Computed values

RuIr$_{3}$ (P6$_{3}$/mmc), Cr substituting for Ru (Cr$_{\mathrm{Ru}}$), 1 in 6 | r2SCAN | cell parameter a 5.444 Å | c lattice constant 4.350 Å | avg. dopant–NN distance (12 neighbors) 2.678 Å | relative change in volume per atom -0.655 %
CsTbS$_{2}$ (R$\bar{3}$m) | HSE06 (remark: doubtful: the k-points may have missed a band edge, or a crossing of bands) | theoretical E$_{gap}$ 2.98 eV
Ta$_{2}$WS$_{5}$Se (Cm), 2D form, 1 layer | rVV10 | cleavage energy E$_{cl}$ 0.47 J m⁻²
NiCu (R$\bar{3}$m), (10$\bar{1}$1) face, 8.5 Å film | r2SCAN+rVV10 (remark: doubtful: it includes the strain energy of another functional's geometry) | γ$_{surf}$ 2.34 J m⁻²
Ta$_{3}$WMn$_{2}$ (P4/mmm), (101) face, 11.7 Å film | LDA (remark: doubtful: it includes the strain energy of another functional's geometry) | γ$_{surf}$ 3.98 J m⁻²
triclinic RbSO4F (P-1, No. 2), P-on-O substitution (site 4 of 4), site fraction 1/16 | PBEsol | net spin magnetization integrated over the cell 1 Bohr magnetons | largest single-site spin moment (m$_{max}$) 0.206 Bohr magnetons
lacunar spinel Ti$_{4}$GaS$_{8}$, (001) face, 4.9 Å film | PBEsol | electron work function 4.80 eV
Be$_{2}$Zn$_{3}$SSe$_{4}$ (I$\bar{4}$m2) | PBEsol | heat of formation -0.73 eV atom⁻¹
Co$_{4}$Al$_{5}$Si (C2/m) | r2SCAN-L | DOS within ~0.2 eV of E$_{F}$ 0.567 states/eV per atom
Y2H2BrI3 (P3m1), neutral H vacancy (site 1 of 2), 32-atom cell | r2SCAN+D3(BJ) | net spin magnetization integrated over the cell 1.002 Bohr magnetons | largest single-site spin moment (m$_{max}$) 0.169 Bohr magnetons
LiNbO$_{2}$ (R3m), (11$\bar{2}$0) face, 8.7 Å film | HSE06 | electron affinity 2.44 eV
Ba$_{2}$YZrO$_{6}$ (C2/m) | HSE06 | DOS within ~0.4 eV of E$_{F}$ 0.702 states/eV per atom
Rb$_{2}$Li$_{2}$PbO$_{4}$ (C2/m), (010) face, 6.9 Å film | r2SCAN | ionisation energy 4.14 eV
ScAuGa (P6$_{3}$/mmc), (11$\bar{2}$0) face, 6.6 Å film | LDA (remark: doubtful: it includes the strain energy of another functional's geometry) | γ$_{surf}$ 1.92 J m⁻²
AuSb$_{2}$S$_{2}$ (P2$_{1}$/m), 2D form, 2 layers | HSE06 | theoretical E$_{gap}$ 0.00 eV
wurtzite ZnSe, Fe substituting for Zn (Fe$_{\mathrm{Zn}}$), 12.5% Fe | PBEsol (remark: doubtful) | theoretical widest DOS gap near the Fermi level E$_{F}$ 0.308 eV [lab value: undoped ZnSe (wurtzite, P63mc): band gap 2.8 eV (0 K, direct)]